## trigonal AsBaO<sub>6</sub>Sb (P312)
MACE-MPA-0 (machine-learned potential) results
lowest optical phonon frequency at Γ (imaginary shown as negative): 88.46 1/cm

## hexagonal SnTa (P6<sub>3</sub>/mmc)
GGA-PBEsol results
lowest optical phonon frequency at Γ (imaginary shown as negative): -54.92 1/cm

## Fe2Co7Pd3 (Cm)
EAM (force field) results
lowest optical phonon frequency at Γ (imaginary shown as negative): 66.11 1/cm

## tetragonal AuCl<sub>6</sub>Cs<sub>2</sub>Cu (I4/mmm)
GGA-PBEsol results
lowest optical phonon frequency at Γ (imaginary shown as negative): 45.08 1/cm

## tetragonal Sc<sub>4</sub>Zn<sub>5</sub>Zr (P4/mmm)
GGA-PBEsol results
lowest optical phonon frequency at Γ (imaginary shown as negative): 68.61 1/cm

## rhombohedral B<sub>2</sub>O<sub>6</sub>PtSi (R-3)
CHGNet 0.3.0 (machine-learned potential) results
lowest optical phonon frequency at Γ (imaginary shown as negative): 127.0 1/cm

## monoclinic C<sub>4</sub>H<sub>16</sub>Cl<sub>4</sub>FeN<sub>2</sub> (P2<sub>1</sub>/c), pressure: 2 GPa
r2SCAN+D3(BJ) results
lowest optical phonon frequency at Γ (imaginary shown as negative): 34.86 1/cm

## rhombohedral As<sub>4</sub>Ga<sub>3</sub>N<sub>4</sub>Sb<sub>5</sub> (R3m)
PET-MAD-S 1.6 (machine-learned potential) results
lowest optical phonon frequency at Γ (imaginary shown as negative): -27.42 1/cm

## tetragonal CuMgZr (P4/nmm)
HSE results
lowest optical phonon frequency at Γ (imaginary shown as negative): 98.11 1/cm

## tetragonal FeIrZr<sub>2</sub> (P4/mmm)
MACE-MPA-0 (machine-learned potential) results
lowest optical phonon frequency at Γ (imaginary shown as negative): 83.34 1/cm

## hexagonal AsC<sub>2</sub>GaV<sub>4</sub> (P-6m2)
HSE results
lowest optical phonon frequency at Γ (imaginary shown as negative): 111.7 1/cm

## monoclinic Ge<sub>3</sub>La<sub>4</sub>Se<sub>3</sub>Y<sub>2</sub> (Cm)
PET-OMAD-S (machine-learned potential) results
lowest optical phonon frequency at Γ (imaginary shown as negative): 67.89 1/cm